Calculated properties

With r2SCAN, we obtain for aeschynite-type CaTa<sub>2</sub>O<sub>6</sub> a density of 7.41 g/cc, an energy relative to competing phases of -29 meV per atom and an atomization energy per atom of 7.18 eV atom⁻¹. Calculations on Ti<sub>8</sub>C<sub>4</sub>N (R-3m, No. 166) with r2SCAN yield a density of 4.68 g/cc, an energy relative to competing phases of 15 meV per atom, an atomization energy per atom of 6.61 eV atom⁻¹ and a DOS(E<sub>F</sub>) of 0.39 per eV per atom. Calculations on Rb<sub>3</sub>AuGe<sub>4</sub> (Pmmn, No. 59) with r2SCAN yield a density of 4.64 g/cc, an energy relative to competing phases of -46 meV per atom and an atomization energy per atom of 2.96 eV atom⁻¹. Calculations on Ti3SnN (Cmcm) with r2SCAN yield a density of 6.14 g/cc, an energy relative to competing phases of -32 meV per atom, an atomization energy per atom of 5.50 eV atom⁻¹ and a DOS(E<sub>F</sub>) of 0.62 per eV per atom. Calculations on Y2B3C2 (Cmmm) with optB86b-vdW yield a density of 4.63 g/cc, an energy relative to competing phases of 7 meV per atom and a DOS(E<sub>F</sub>) of 0.32 per eV per atom. With r2SCAN+U, we obtain for CrZrSbO<sub>6</sub> (P4<sub>2</sub>nm, No. 102) a density of 5.78 g/cc and an energy relative to competing phases of 43 meV per atom. Calculations on Pd<sub>6</sub>Cu<sub>7</sub> (I4/mmm, No. 139) with r2SCAN yield a density of 10.57 g/cc, an energy relative to competing phases of 1 meV per atom, an atomization energy per atom of 4.11 eV atom⁻¹ and a DOS(E<sub>F</sub>) of 0.33 per eV per atom. Calculations on CuInSeS (I2<sub>1</sub>2<sub>1</sub>2<sub>1</sub>, No. 24) with r2SCAN yield a density of 5.26 g/cc, an energy relative to competing phases of 5 meV per atom and an atomization energy per atom of 3.54 eV atom⁻¹.